{"formula": "amorphous indium gallium oxide with an atomic In:Ga ratio of 1:2", "case": "Ga atom (bonded to 5 O; to 4 O without the defect; 2.13 Å from the defect) at an O vacancy holding one H (charge -1; as H on metal; the missing O was bonded to 3 Ga; nearest metals Ga at 1.9 Å, Ga at 2.1 Å, Ga at 2.4 Å, Ga at 2.7 Å and Ga at 3.4 Å)", "xc": "DFT-r2SCAN", "remark": "not checked against measurements; a learned potential made the glass; it may ionize in a larger cell; metals trap two of the electrons, and in HSE06 such forms are almost never as stable as charge +1; without the cell's charged background, about 0.2 eV higher per unit of positive charge; with the core hole its sign may differ", "initial-state gallium 1s core-electron binding energy minus its mean value in the film without defects [eV]": 0.27, "initial-state contribution to the Ga 1s binding energy shift, referenced to the same atom with no defect present [eV]": 0.07}